## monoclinic Hf5Pt3Si8 (Pm), fixed Ti5Pt3Si8 cell
r2SCAN results
mean nearest-neighbour distance: 2.470 Å
avg. 1NN shell distance (Hf site): 2.864 Å

## orthorhombic KLaPt2Sb2 (Pmm2), -1.5% biaxial (001) strain at constant perpendicular cell length
PBE results
mean nearest-neighbour distance: 2.866 Å
minimum distance from K to its nearest neighbors: 3.429 Å
largest K–ligand distance in the first coordination shell: 3.468 Å

## orthorhombic W3CrO12 (Pmmm), fixed W3MoO12 cell
PBE results
remark: doubtful
mean nearest-neighbour distance: 1.900 Å
⟨d⟩ from the Cr site to its 6 NNs: 1.872 Å

## rhombohedral NaCrSe2 (R-3m), fixed NaCrS2 cell
PBEsol results
mean nearest-neighbour distance: 2.528 Å
⟨d⟩ from the Se site to its 3 NNs: 2.451 Å

## MgPb2S2Se (Immm), -3.6% biaxial strain in the (001) plane, other dimensions held
PBE results
mean nearest-neighbour distance: 2.744 Å
minimum distance from Mg to its nearest neighbors: 2.626 Å
largest Mg–ligand distance in the first coordination shell: 2.838 Å

## Ga2S3 (R-3c), on the lattice of Al2S3
PBE results
mean nearest-neighbour distance: 2.360 Å
⟨d⟩ from the Ga site to its 6 NNs: 2.437 Å

## trigonal HfRuN2 (P3m1), fixed HfNbN2 cell
PBEsol results
remark: doubtful: the cells may differ in a second way, such as a distortion that only some of them made, so their differences needn't come from the stated change
mean nearest-neighbour distance: 2.039 Å
⟨d⟩ from the Ru site to its 6 NNs: 2.273 Å

## tetragonal Sb2S2Te (I4_1md), fixed Ga2S2Te cell
PBE results
mean nearest-neighbour distance: 2.712 Å
⟨d⟩ from the Sb site to its 4 NNs: 2.775 Å

## trigonal WMo2CrN4 (P3m1), under uniaxial strain of -4.5% in the [0001] direction, other dimensions fixed
PBEsol results
mean nearest-neighbour distance: 2.066 Å
minimum distance from Cr to its nearest neighbors: 1.999 Å
largest Cr–ligand distance in the first coordination shell: 2.016 Å

## FeIrPt2 (Fm-3m), on the lattice of FeIrNi2
PBE results
mean nearest-neighbour distance: 2.483 Å
⟨d⟩ from the Pt site to its 8 NNs: 2.483 Å

## monoclinic ordered LiTa0.5Nb0.5O3 (C2), +1.5% biaxial (001) strain at constant perpendicular cell length
PBE results
mean nearest-neighbour distance: 1.982 Å
minimum distance from Ta to its nearest neighbors: 1.971 Å
largest Ta–ligand distance in the first coordination shell: 2.078 Å

## rhombohedral magnesium metatitanate (R-3), fixed MgSiO3 cell
PBEsol results
mean nearest-neighbour distance: 1.827 Å
⟨d⟩ from the Ti site to its 6 NNs: 1.911 Å